First-principles data

gas-phase ion-pair formation e⁻ + HfCp(NH2)2 → HfCp(NH2)⁺ + NH2⁻ + e⁻
functional: ωB97M-V//ωB97X-D3(BJ)
remark: not checked against measurements
thermochemical threshold Eth(0 K): 9.69 eV